When RuNbSi (P-6m2) is calculated with rev-vdW-DF2, the N(E) within ~0.2 eV of E_F is 0.535 states/eV per atom, the average v_F is 5.304 10⁵ m/s, the polycrystalline shear modulus in the Voigt-Reuss-Hill approximation is 85.85 GPa, the Hill Young's modulus E_H is 228.6 GPa, the elastic stiffness coefficient c11 is 385.6 GPa and the elastic stiffness coefficient c12 is 232.8 GPa.
We ran HISS on CoNi3Pd2 (P2/m) (remark: doubtful: the cell isn't fully relaxed) and found that its N(E) within ~0.2 eV of E_F is 0.251 states/eV per atom, its electron spin polarization in an energy window around E_F is -29.99 % and its maximum local spin moment is 2.319 Bohr magnetons.
We ran hybrid DFT (HSE06) on TiHf2Te6 (C2/m) and found that its N(E) within ~0.2 eV of E_F is 0.176 states/eV per atom.
We ran TM on CuMgCa (I4mm) (remark: doubtful) and found that its N(E) within ~0.2 eV of E_F is 0.556 states/eV per atom.
We ran HSEsol on In2Co3B2 (Cmmm) and found that its N(E) within ~0.2 eV of E_F is 0.102 states/eV per atom, its electron spin polarization in an energy window around E_F is 13.53 % and its maximum local spin moment is 1.361 Bohr magnetons.
When ScTaO2 (R3m) is calculated with hybrid DFT (HSE06), the N(E) within ~0.2 eV of E_F is 0.233 states/eV per atom and the average v_F is 3.720 10⁵ m/s.
When Zn2NbTi (P4/mmm) (uniaxially strained by +2% along [100], zero transverse strain) is calculated with HSE12, the N(E) within ~0.2 eV of E_F is 0.425 states/eV per atom, the average v_F is 5.700 10⁵ m/s, the strain energy E_s is 4.093 meV atom⁻¹ and the σ (uniaxial, tension positive) is 4.148 GPa.
When In2Zr2N (R-3m) is calculated with DFT (r2SCAN), the N(E) within ~0.2 eV of E_F is 0.435 states/eV per atom.
We ran WC on tantalum disilicide (P4/nmm) and found that its N(E) within ~0.2 eV of E_F is 0.337 states/eV per atom.
We ran r²SCAN+SOC on Al2Cu3Ag2 (C2/m) and found that its N(E) within ~0.2 eV of E_F is 0.248 states/eV per atom.
We ran rev-vdW-DF2 on PdZr6Si2 (P-62m) and found that its N(E) within ~0.2 eV of E_F is 1.025 states/eV per atom.
We ran hybrid DFT (HSE06) on Sc2NiSb (Amm2) and found that its N(E) within ~0.2 eV of E_F is 0.385 states/eV per atom, its average v_F is 4.101 10⁵ m/s, its polycrystalline shear modulus in the Voigt-Reuss-Hill approximation is 53.94 GPa, its Hill Young's modulus E_H is 136.2 GPa, its ν_VRH is 0.262 and its v_L (polycrystal) is 5.465 km s⁻¹.
When ZnHfIn (I4mm) is calculated with OFR2, the N(E) within ~0.2 eV of E_F is 0.498 states/eV per atom and the average v_F is 5.403 10⁵ m/s.
When Li2Pt3 (P-3m1) (constrained to the Pt3Ag2 lattice) is calculated with DFT (PBEsol), the N(E) within ~0.2 eV of E_F is 0.468 states/eV per atom, the direction-averaged ω_p is 6.808 eV, the bare in-plane plasma frequency ω_p,ab is 8.316 eV, the bare c-axis plasma frequency ω_p,c is 0.855 eV, the ⟨ρλ⟩ (orientational average) is 9.440 10⁻¹⁶ Ω m² and the ρ_0λ within the basal plane is 6.343 10⁻¹⁶ Ω m².
When Ta3Mo3Sb2 (R32) is calculated with DFT (PBEsol), the N(E) within ~0.2 eV of E_F is 0.523 states/eV per atom, the polycrystalline shear modulus in the Voigt-Reuss-Hill approximation is 108.7 GPa, the Hill Young's modulus E_H is 280.6 GPa, the elastic stiffness coefficient c11 is 365.9 GPa, the elastic stiffness coefficient c12 is 147.5 GPa and the elastic stiffness coefficient c13 is 158.1 GPa.
When silver indium sulfide (R3m) is calculated with PBEsol+D3(BJ)+SOC, the N(E) within ~0.2 eV of E_F is 0.171 states/eV per atom and the average v_F is 2.605 10⁵ m/s.
When HfSnSe2Te2 (P-3m1) is calculated with SCAN+rVV10, the N(E) within ~0.2 eV of E_F is 0.271 states/eV per atom.
We ran r²SCAN+SOC on VTiHfN3 (P3m1) (ε_biax = +1.6% in the (0001) plane, all other strains zero) and found that its N(E) within ~0.2 eV of E_F is 0.516 states/eV per atom, its strain energy E_s is 9.343 meV atom⁻¹ and its direction-averaged in-plane stress σ_ip (positive for tension) is 9.005 GPa.
We ran rVV10 on VSTe (P3m1) (constrained to the SnSTe lattice) and found that its N(E) within ~0.2 eV of E_F is 0.987 states/eV per atom, its electron spin polarization in an energy window around E_F is 66.17 % and its maximum local spin moment is 1.556 Bohr magnetons.
When AlNiGe (F-43m) (under 4 GPa) is calculated with r²SCAN+SOC, the N(E) within ~0.2 eV of E_F is 0.323 states/eV per atom and the average v_F is 9.266 10⁵ m/s.
When Mo2W3Ta2 (R-3m) is calculated with DFT (r2SCAN), the N(E) within ~0.2 eV of E_F is 0.383 states/eV per atom.
When MgSc2Se (R-3m) is calculated with HSE12s, the N(E) within ~0.2 eV of E_F is 0.643 states/eV per atom and the average v_F is 4.092 10⁵ m/s.
We ran DFT (PBEsol) on V3WC4 (P-6m2) and found that its N(E) within ~0.2 eV of E_F is 0.905 states/eV per atom, its polycrystalline shear modulus in the Voigt-Reuss-Hill approximation is 170.8 GPa, its Hill Young's modulus E_H is 435.2 GPa, its elastic stiffness coefficient c11 is 519.6 GPa, its elastic stiffness coefficient c12 is 195.5 GPa and its elastic stiffness coefficient c13 is 176.2 GPa.
We ran hybrid DFT (HSE06) on RhV2C (P6_3/mmc) and found that its N(E) within ~0.2 eV of E_F is 0.515 states/eV per atom.
When Y3MgC (Pm-3m) is calculated with DFT (r2SCAN), the N(E) within ~0.2 eV of E_F is 1.235 states/eV per atom.
When NbCoMo4 (Cmm2) (+2.4% biaxial strain in the (001) plane) is calculated with DFT-LDA, the N(E) within ~0.2 eV of E_F is 0.777 states/eV per atom.
We ran r²SCAN+rVV10 on Pd2Te (P6_3/mmc) and found that its N(E) within ~0.2 eV of E_F is 0.586 states/eV per atom.
We ran DFT-LDA on CoPtO2 delafossite and found that its N(E) within ~0.2 eV of E_F is 0.205 states/eV per atom, its average v_F is 5.737 10⁵ m/s, its direction-averaged ω_p is 4.668 eV, its bare in-plane plasma frequency ω_p,ab is 5.715 eV, its ⟨ρλ⟩ (orientational average) is 19.77 10⁻¹⁶ Ω m² and its ρ_0λ within the basal plane is 13.19 10⁻¹⁶ Ω m².
When Au6PdCd (I4/mmm) is calculated with DFT-LDA, the N(E) within ~0.2 eV of E_F is 0.355 states/eV per atom.
We ran DFT-LDA on CuPd3Ca2 (R-3m) (constrained to the Ca2Pd3Ag lattice) and found that its N(E) within ~0.2 eV of E_F is 0.442 states/eV per atom.
We ran r²SCAN+D3(BJ) on AuAsSe (Cm) (constrained to the AuAsTe lattice) and found that its N(E) within ~0.2 eV of E_F is 0.230 states/eV per atom.
When molybdenum mononitride (P6_3/mmc) (under uniaxial strain of +0.75% in the [0001] direction) is calculated with HSE12, the N(E) within ~0.2 eV of E_F is 0.249 states/eV per atom, the strain energy E_s is 1.212 meV atom⁻¹ and the σ (uniaxial, tension positive) is 5.074 GPa.